Calculated properties

crystal & symmetry & case & functional & remark & result \\
\hline
tetragonal ZrTi₂Ga₄ & I4/mmm & crystal structure from r2SCAN & r²SCAN with spin–orbit coupling + Boltzmann transport with a constant mean free path & the same calculation in r2SCAN missed its lab check; so anisotropic that a polycrystal's value can lie far from the mean & normal Hall coefficient at 295 K (low field along a, negative for n-type conduction) 3.07 ×10⁻¹⁰ m³/C; weak-field ordinary Hall constant at 295 K for a c-axis field (positive if hole-like) 1.41 ×10⁻¹⁰ m³/C; orientation-averaged normal Hall coefficient at 295 K (low field, negative for n-type conduction) 2.52 ×10⁻¹⁰ m³/C \\
tetragonal Y₅Ni₂Bi & I4/mcm & crystal structure from r2SCAN & LAK + Boltzmann transport with a constant relaxation time & the same calculation in r2SCAN missed its lab check on Hall coefficients for a constant mean free path & normal Hall coefficient at 295 K (low field along a, negative for n-type conduction) 9.05 ×10⁻¹⁰ m³/C; weak-field ordinary Hall constant at 295 K for a c-axis field (positive if hole-like) -6.57 ×10⁻¹⁰ m³/C; orientation-averaged normal Hall coefficient at 295 K (low field, negative for n-type conduction) 3.85 ×10⁻¹⁰ m³/C \\
TlCu2S2 & I4/mmm & r2SCAN structure & HSE06 + Boltzmann transport with a constant relaxation time & the same calculation in r2SCAN missed its lab check on Hall coefficients for a constant mean free path; so anisotropic that a polycrystal's value can lie far from the mean & normal Hall coefficient at 295 K (low field along a, negative for n-type conduction) 2.43 ×10⁻¹⁰ m³/C; weak-field ordinary Hall constant at 295 K for a c-axis field (positive if hole-like) 2.43 ×10⁻¹⁰ m³/C; orientation-averaged normal Hall coefficient at 295 K (low field, negative for n-type conduction) 2.43 ×10⁻¹⁰ m³/C \\
C15 LaRh₂ & - & crystal structure from r2SCAN & PBEsol + Boltzmann transport with a constant relaxation time & the same calculation in r2SCAN missed its lab check on Hall coefficients for a constant mean free path & ordinary Hall coefficient for ω_cτ ≪ 1 at 295 K (R_H < 0 for electrons) 2.31 ×10⁻¹⁰ m³/C \\
CaF2-type platinum dialuminide & - & crystal structure from r2SCAN & r²SCAN with spin–orbit coupling + Boltzmann transport with a constant mean free path & the same calculation in r2SCAN missed its lab check & ordinary Hall coefficient for ω_cτ ≪ 1 at 295 K (R_H < 0 for electrons) 0.559 ×10⁻¹⁰ m³/C \\
C15 Laves phase BaPd₂ & Fd-3m & crystal structure from r2SCAN & r²SCAN with spin–orbit coupling + Boltzmann transport with a constant mean free path & the same calculation in r2SCAN missed its lab check; the mean Hall coefficient's sign depends on the scattering that is assumed & ordinary Hall coefficient for ω_cτ ≪ 1 at 295 K (R_H < 0 for electrons) -35.6 ×10⁻¹⁰ m³/C \\
tetragonal tetrapalladium sulfide & P-42₁c & crystal structure from r2SCAN & HSE06 + Boltzmann transport with a constant relaxation time & the same calculation in r2SCAN missed its lab check on Hall coefficients for a constant mean free path; the mean Hall coefficient's sign depends on the scattering that is assumed & normal Hall coefficient at 295 K (low field along a, negative for n-type conduction) 1.57 ×10⁻¹⁰ m³/C; weak-field ordinary Hall constant at 295 K for a c-axis field (positive if hole-like) -3.52 ×10⁻¹⁰ m³/C; orientation-averaged normal Hall coefficient at 295 K (low field, negative for n-type conduction) -0.126 ×10⁻¹⁰ m³/C \\
C15 ScNi₂ & - & crystal structure from r2SCAN & PBEsol + Boltzmann transport with a constant relaxation time & the same calculation in r2SCAN missed its lab check on Hall coefficients for a constant mean free path & ordinary Hall coefficient for ω_cτ ≪ 1 at 295 K (R_H < 0 for electrons) 3.73 ×10⁻¹⁰ m³/C \\
hexagonal YMgGa & P-62m & crystal structure from r2SCAN & LAK + Boltzmann transport with a constant mean free path & the same calculation in r2SCAN missed its lab check; the mean Hall coefficient's sign depends on the scattering that is assumed; so anisotropic that a polycrystal's value can lie far from the mean & normal Hall coefficient at 295 K (low field along a, negative for n-type conduction) -64.3 ×10⁻¹⁰ m³/C; weak-field ordinary Hall constant at 295 K for a c-axis field (positive if hole-like) 69.0 ×10⁻¹⁰ m³/C; orientation-averaged normal Hall coefficient at 295 K (low field, negative for n-type conduction) -19.9 ×10⁻¹⁰ m³/C \\
tetragonal RhGa₃ & P4₂/mnm & crystal structure from r2SCAN & LAK + Boltzmann transport with a constant relaxation time & the same calculation in r2SCAN missed its lab check on Hall coefficients for a constant mean free path; a component's sign depends on the scattering that is assumed & normal Hall coefficient at 295 K (low field along a, negative for n-type conduction) 3.12 ×10⁻¹⁰ m³/C; weak-field ordinary Hall constant at 295 K for a c-axis field (positive if hole-like) -39.9 ×10⁻¹⁰ m³/C; orientation-averaged normal Hall coefficient at 295 K (low field, negative for n-type conduction) -11.2 ×10⁻¹⁰ m³/C \\
rhombohedral HgIn & R-3m & crystal structure from r2SCAN & r²SCAN + Boltzmann transport with a constant mean free path & this method missed its lab check; the bands' parts of the mean Hall coefficient nearly cancel, so unequal scattering could change even its sign & normal Hall coefficient at 295 K (low field along a, negative for n-type conduction) -0.384 ×10⁻¹⁰ m³/C; weak-field ordinary Hall constant at 295 K for a c-axis field (positive if hole-like) -0.403 ×10⁻¹⁰ m³/C; orientation-averaged normal Hall coefficient at 295 K (low field, negative for n-type conduction) -0.391 ×10⁻¹⁰ m³/C \\
orthorhombic NaSi₆ & Cmcm & r2SCAN-relaxed structure, a < b < c & LAK + Boltzmann transport with a constant relaxation time & the same calculation in r2SCAN missed its lab check on Hall coefficients for a constant mean free path; so anisotropic that a polycrystal's value can lie far from the mean & normal Hall coefficient at 295 K (low field along a, negative for n-type conduction) -14.6 ×10⁻¹⁰ m³/C; weak-field ordinary Hall coefficient at 295 K with the magnetic field along the b axis -3.02 ×10⁻¹⁰ m³/C; weak-field ordinary Hall constant at 295 K for a c-axis field (positive if hole-like) -0.916 ×10⁻¹⁰ m³/C; orientation-averaged normal Hall coefficient at 295 K (low field, negative for n-type conduction) -6.17 ×10⁻¹⁰ m³/C \\
C15 YPt₂ & - & crystal structure from r2SCAN & r²SCAN + Boltzmann transport with a constant mean free path & this method missed its lab check; the bands' parts of the mean Hall coefficient nearly cancel, so unequal scattering could change even its sign & ordinary Hall coefficient for ω_cτ ≪ 1 at 295 K (R_H < 0 for electrons) 2.57 ×10⁻¹⁰ m³/C \\
fluorite-type lanthanum dihydride & - & crystal structure from r2SCAN & r²SCAN + Boltzmann transport with a constant mean free path & this method missed its lab check & ordinary Hall coefficient for ω_cτ ≪ 1 at 295 K (R_H < 0 for electrons) -0.145 ×10⁻¹⁰ m³/C \\
orthorhombic Mo₂OsB₂ & Pnnm & at the r2SCAN equilibrium geometry, lattice constants ordered c < a < b & LAK + Boltzmann transport with a constant mean free path & the same calculation in r2SCAN missed its lab check & normal Hall coefficient at 295 K (low field along a, negative for n-type conduction) -2.40 ×10⁻¹⁰ m³/C; weak-field ordinary Hall coefficient at 295 K with the magnetic field along the b axis -0.700 ×10⁻¹⁰ m³/C; weak-field ordinary Hall constant at 295 K for a c-axis field (positive if hole-like) 0.459 ×10⁻¹⁰ m³/C; orientation-averaged normal Hall coefficient at 295 K (low field, negative for n-type conduction) -0.881 ×10⁻¹⁰ m³/C \\
triclinic PbPt₂O₄ & P-1 & r2SCAN-relaxed structure, a < b < c & LAK + Boltzmann transport with a constant mean free path & the same calculation in r2SCAN missed its lab check; so anisotropic that a polycrystal's value can lie far from the mean & orientation-averaged normal Hall coefficient at 295 K (low field, negative for n-type conduction) 2.61 ×10⁻¹⁰ m³/C \\